Within HISS, the Ga_Si defect near the interface of SiO2 with the polar faces of GaN (2.0 Å into amorphous SiO2 from interface 2 (N face, (000-1), of GaN), site bonded to 1 N + 3 O) (remark: one site in one model; the same calculation in HSE06 missed its lab check) is found to have an E_t − E_v (0/-1), GaN of 1.62 eV.